DFT results

Within r2SCAN+rVV10, the band of the symmetric Si-O stretch of OH bonded to Si (mixed with the bend of OH bonded to Si; motion of the slab's own bonds; one mode per cell) on amorphous SiO$_{2}$ slab terminated with 2.1 O-Si(CH3)3 and 2.1 OH per nm² of surface (1.5 nm² cell) (remark: not checked against measurements; one small patch, and a learned potential made the glass) is found to have an infrared intensity I$_{⊥}$ (per cell, field perpendicular to the surface plane) of 0.9 km/mol.

Within CCSD(T)//ωB97X-D3(BJ), the gas-phase dissociative ionization e⁻ + CoClBr2 → CoClBr + Br⁺ + 2 e⁻ (remark: not checked against measurements; some of this molecule's thresholds have a large triples correction) is found to have a 0 K thermochemical threshold energy of 12.99 eV.

Within r2SCAN+rVV10//rev-vdW-DF2, the reaction Rh(Me-amd)* → Rh* + Me-amd* on Si-terminated MnP-type RhSi(011) (axes b < a < c) (Me-amd: N,N'-dimethylacetamidinate) (remark: the same calculation in rev-vdW-DF2 missed its lab check) is found to have an E$_{a}$ from the adsorbed reactant of 0.75 eV.

Within LDA, nitrogen-doped t-HfO$_{2}$ (P42/nmc), anion-site dopant fraction 3.12%, compensating oxygen-vacancy fraction 1.56% of O sites (clamped to the polar phase's (111) plane at 0% biaxial strain, in its own lowest orientation, Hf32O61N2 cell) (remark: not checked against measurements; the tetragonal cell is distorted, and is tetragonal only on average) is found to have an average high-frequency dielectric constant ε$_{∞}$ of 5.28.